Calculated properties

With PBEsol, we obtain for CaMg6Pr (P-6m2) a net moment of 0.35 μB/atom.

With r2SCAN, we obtain for Ca4SiGe3 (Cm) an elastic Debye temperature of 380.2 K.